Computed values

At the RPBE//rev-vdW-DF2 level, the reaction Al(C2H5)2(MeCp)* → Al(C2H5)2* + (MeCp)* on Al-terminated D023-ZrAl3(110) (remark: a reactant or product has no intact minimum) shows a transition-state energy referenced to the vapor-phase reactant of 0.42 eV. At the RPBE-D3(0) on r2SCAN+rVV10 geometries level, one Ne atom on free-standing monolayer 1H-MoS2 with two neighbouring S vacancies in the upper face (remark: r2SCAN+rVV10 missed its lab check on the few such cases measured) shows an adsorption energy E_ads (upper-face physisorbed state, negative if bound) of -0.048 eV. According to DFT-PBEsol, polar orthorhombic (Pca21) ZrO2 with N on 3.12% of the anion sites and F on 3.12% of the anion sites (stress-free, Zr32O60N2F2 cell, uniform polarization reversal with oxygen crossing the cation planes, through Pbcm) (remark: the same calculation in r2SCAN+rVV10 missed its lab check; real films switch at far lower fields) has an intrinsic coercive field for forward switching, from the steepest slope of the energy path of 14.9 MV/cm and an Ec (intrinsic, max. path slope, backward) of 14.4 MV/cm. According to DFT-HSE06, a defect pair of Ta replacing Hf and a vacancy on the O sublattice in ordered Hf0.5Zr0.5O2 [Pc] (polar orthorhombic phase, Hf and Zr in alternate (001) planes, charge -2, spin 1/2, on the O site with 1 Hf and 2 Zr at a mean 2.11 Å, about C1 symmetry, nucleus: Ta with 5 O at 2.04 to 2.38 Å and 1 Zr at 2.83 Å, part of the defect and with the most spin) (remark: transition-metal guests' couplings missed their lab check; much of the isotropic part may be the PAW potential's error; the PAW potential made test molecules' isotropic parts too large; the orbital term is left out, and may be large; the isotropic part lacks core polarization; in a test radical the isotropic part was over 25% off the all-electron value) has an A(¹⁸¹Ta) principal component (smallest in magnitude) of -10.1 MHz, an intermediate-magnitude principal value of the ¹⁸¹Ta hyperfine coupling tensor of -112 MHz and a principal ¹⁸¹Ta hyperfine coupling constant (largest in magnitude) of -168 MHz. At the finite-field PBEsol level, those unreacted Si-H bonds that were held in place (5 per cell) around the step SiHCl3(g) → SiHCl2* + Cl* (at two neighbouring top atoms (bare Si and bare Si)) on (111)-oriented silicon with hydrogen surface termination outside the reaction site (1.2 nm² per periodic cell) (remark: not checked against measurements; each bond is taken as a local mode) shows a combined infrared band strength of their stretches prior to the step, for polarisation normal to the surface of 53 km/mol. According to PBEsol ΔSCF on r2SCAN+rVV10 geometries, an O atom (in CHO2; bonded to C, and to In of the surface; one of 2 alike) of reacted HCOOH (split into CHO2 (on In) and H (on O)) on In2O3(111) (bixbyite, fluorinated, bridging F at 3.4 nm⁻²) (surface concentration Γ = 0.56 nm⁻²) (remark: its lab check passed, but had no case like this; other products may be lower) has a binding energy Eb of the oxygen 1s level with respect to the vacuum level of the surface without adsorbates (calibrated to one measured line) of 537.67 eV and an O 1s CLS relative to the substrate component of 2.09 eV. At the DFT-HSE06 level, Os replacing Si in 4H-carborundum [P63mc] (4H polytype, charge +2, spin 1, on the quasi-cubic site of Si, about C3v symmetry, nucleus: Os with 4 C at 1.94 Å, part of the defect and with the most spin) (remark: transition-metal guests' couplings missed their lab check; much of the isotropic part may be the PAW potential's error; the PAW potential made test molecules' isotropic parts too large; the orbital term is left out, and may be large; the isotropic part lacks core polarization; in a test radical the isotropic part was over 25% off the all-electron value) shows a principal value of A(¹⁸⁹Os) with the smallest absolute value of -164 MHz, a ¹⁸⁹Os A-tensor principal component (middle by magnitude) of -178 MHz and a strongest principal component of the osmium-189 hyperfine interaction of -178 MHz. At the RPBE//r2SCAN+rVV10 level, Au(100) + 5.9 I/nm² (adsorbed on the bare surface) (1.34 nm² slab cell) (remark: r2SCAN+rVV10 missed its lab check on level shifts) shows a surface work function of 5.04 eV and a work function change relative to the unmodified surface of 0.19 eV.